| Crystal | System | Theory | Result |
|---|---|---|---|
| BuOH adsorbed on bare W(110) | coverage 0.88 per nm², intact | r²SCAN+rVV10 | net Bader charge on the adsorbate -0.04 e; work function change on adsorption -1.10 eV |
| cyclo[CH(SiI)CHCHCHCH](ads) on NiSi2(111), Si-terminated | - | rev-vdW-DF2 | net Bader charge on the adsorbate -0.98 e; work function change on adsorption (one adsorbate per 1.15 nm²) -0.25 eV; highest harmonic wavenumber of the adsorbate 3108 cm-1 |